First-principles data

baddeleyite-type HfO2, Hf-site Pd (PdHf), net magnetization 1 μB (q = -1), 0 μB (q = -2), metastable geometry for q = -2 by r2SCAN (remark: a lower electronic state was found; the host also self-traps holes; such energies were too low in their lab check) => classical (Franck-Condon) emission energy for radiative hole capture at charge -2 1.84 eV, vertical photoionization energy for hole emission from charge state -1 3.79 eV
c-Si, substitutional Nb atom (NbSi), net spin moment: 0 μB for charge +1, 1 μB for charge 0 by DD-r2SCAN (remark: such values missed their lab check) => vertical luminescence energy for conduction-band electron capture, initial defect charge +1 0.48 eV, vertical optical ionization energy, electron to the conduction band, initial charge state 0 1.12 eV, vertical photoionization energy for hole emission from charge state +1 0.66 eV
4H-CSi (space group P63mc), complex of Si-site B and a vacancy on the Si sublattice (BSi–VSi), hh configuration (hexagonal Si site + hexagonal Si site), total magnetic moment 3 μB for q = -2 and 2 μB for q = -3, metastable configuration for q = -3 by DD-r2SCAN (remark: the spin is unsure; the pair isn't bound at some charges; such values missed their lab check) => vertical luminescence energy for conduction-band electron capture, initial defect charge -2 0.25 eV, vertical optical ionization energy, electron to the conduction band, initial charge state -3 0.97 eV, classical (Franck-Condon) emission energy for radiative hole capture at charge -3 2.53 eV, vertical photoionization energy for hole emission from charge state -2 3.25 eV
β-Si3N4 (space group P63/m), Sb on N's site, on the N site with 3 Si neighbours at a mean 1.74 Å, net spin 1 μB at charge +3 and 0 μB at charge +2, in a metastable form at charge +2 by HISS (remark: it has rearranged away from the named sites; such values missed their lab check) => vertical luminescence energy for conduction-band electron capture, initial defect charge +3 4.83 eV, vertical optical ionization energy, electron to the conduction band, initial charge state +2 6.61 eV, vertical photoionization energy for hole emission from charge state +3 1.79 eV
β-Ga2O3 (space group C2/m), vacancy of Ga, on the Ga site with 4 O neighbours at a mean 1.84 Å, net spin 1 μB at charge -2 and 0 μB at charge -3, in a metastable form at charge -2 by HISS (remark: one charge is never the lowest (negative U); the host also self-traps holes; such values missed their lab check) => classical (Franck-Condon) emission energy for radiative hole capture at charge -3 1.06 eV, vertical photoionization energy for hole emission from charge state -2 4.02 eV
alpha-quartz O2Si (space group P3221), Si-site Pd (PdSi), net magnetization 1 μB (q = -1), 0 μB (q = -2), metastable geometry for q = -2 by HSE06 (remark: a lower electronic state was found; a lower state was found; such energies were too low in their lab check) => vertical luminescence energy for conduction-band electron capture, initial defect charge -1 1.33 eV, vertical optical ionization energy, electron to the conduction band, initial charge state -2 3.90 eV, classical (Franck-Condon) emission energy for radiative hole capture at charge -2 3.92 eV, vertical photoionization energy for hole emission from charge state -1 6.49 eV